{"formula": "ScAuSi", "sg": "P-62m", "xc": "HSE06", "calculated band gap with spin-orbit coupling [eV]": 0.00}
{"formula": "Mg8Ga3Sn3", "sg": "P-1", "xc": "r2SCAN", "calculated band gap with spin-orbit coupling [eV]": 0.00}
{"formula": "Hf3Pd4Sb4", "sg": "Pm", "xc": "r2SCAN", "calculated band gap with spin-orbit coupling [eV]": 0.00}
{"formula": "NiPtCuIn", "sg": "F-43m", "xc": "r2SCAN", "calculated band gap with spin-orbit coupling [eV]": 0.00}
{"formula": "Mn5SnCl12", "sg": "C2/m", "xc": "r²SCAN+U+rVV10", "calculated band gap with spin-orbit coupling [eV]": 3.41}
{"formula": "Sc4AlC2Bi", "sg": "P-6m2", "xc": "r2SCAN", "calculated band gap with spin-orbit coupling [eV]": 0.00}
{"formula": "Ce2TaS6", "sg": "P21/c", "xc": "r2SCAN", "calculated band gap with spin-orbit coupling [eV]": 0.00}
{"formula": "Na3PoS2", "sg": "Ibam", "xc": "HSE06", "calculated band gap with spin-orbit coupling [eV]": 0.00}
{"formula": "BaAgTeSe3", "sg": "P21/m", "xc": "r²SCAN+rVV10", "calculated band gap with spin-orbit coupling [eV]": 0.00}
{"formula": "MgIr4B3", "sg": "Pmmm", "xc": "r2SCAN", "calculated band gap with spin-orbit coupling [eV]": 0.00}
{"formula": "CrFe2PtN", "sg": "P4/mmm", "xc": "r2SCAN", "calculated band gap with spin-orbit coupling [eV]": 0.00}
{"formula": "Sc2Ni3Pt3", "sg": "Pmmm", "xc": "r2SCAN", "calculated band gap with spin-orbit coupling [eV]": 0.00}
{"formula": "Y8BTe3Se3", "sg": "R-3m", "xc": "r²SCAN+rVV10", "calculated band gap with spin-orbit coupling [eV]": 0.00}
{"formula": "Rh3In3Sn", "sg": "R-3m", "xc": "r2SCAN", "calculated band gap with spin-orbit coupling [eV]": 0.00}
{"formula": "Ca2AuGa3", "sg": "Fmmm", "xc": "r2SCAN", "calculated band gap with spin-orbit coupling [eV]": 0.00}
{"formula": "Pd8Au2P", "sg": "Immm", "xc": "r2SCAN", "calculated band gap with spin-orbit coupling [eV]": 0.00}
{"formula": "ZrRh2IrB", "sg": "P4/mmm", "xc": "r2SCAN", "calculated band gap with spin-orbit coupling [eV]": 0.00}
{"formula": "La2Pt3GaAl4", "sg": "P-4m2", "xc": "r2SCAN", "calculated band gap with spin-orbit coupling [eV]": 0.00}
{"formula": "Ni6Pt5Ge", "sg": "Immm", "xc": "r2SCAN", "calculated band gap with spin-orbit coupling [eV]": 0.00}
{"formula": "WNiB2", "sg": "Pnma", "xc": "r2SCAN", "calculated band gap with spin-orbit coupling [eV]": 0.00}
{"formula": "SnBi2Sb", "sg": "R-3m", "xc": "r²SCAN+rVV10", "calculated band gap with spin-orbit coupling [eV]": 0.00}
{"formula": "Sn5Te7", "sg": "P-3m1", "xc": "HSE06", "calculated band gap with spin-orbit coupling [eV]": 0.00}
{"formula": "Ca3La3Sn4", "sg": "Amm2", "xc": "r2SCAN", "calculated band gap with spin-orbit coupling [eV]": 0.00}
{"formula": "Y4SbAs2Te", "sg": "P2/m", "xc": "r²SCAN+rVV10", "calculated band gap with spin-orbit coupling [eV]": 0.00}
{"formula": "La2Pd4SbAs3", "sg": "P-4m2", "xc": "HSE06", "calculated band gap with spin-orbit coupling [eV]": 0.00}
{"formula": "Pt4Au", "sg": "R-3m", "xc": "r2SCAN", "calculated band gap with spin-orbit coupling [eV]": 0.00}
{"formula": "BaSrSb4", "sg": "Pm", "xc": "HSE06", "calculated band gap with spin-orbit coupling [eV]": 0.00}
{"formula": "HfCo2B2", "sg": "I4/mmm", "xc": "r2SCAN", "calculated band gap with spin-orbit coupling [eV]": 0.00}
{"formula": "Ca2Au7Zn12", "sg": "P-6", "xc": "r2SCAN", "calculated band gap with spin-orbit coupling [eV]": 0.00}
{"formula": "Sr2HgBiAs", "sg": "P21/m", "xc": "HSE06", "calculated band gap with spin-orbit coupling [eV]": 0.00}
{"formula": "Sn2AsS", "sg": "R-3m", "xc": "r2SCAN", "calculated band gap with spin-orbit coupling [eV]": 0.00}
{"formula": "AcPdPt2Ga2", "sg": "P-3m1", "xc": "r2SCAN", "calculated band gap with spin-orbit coupling [eV]": 0.00}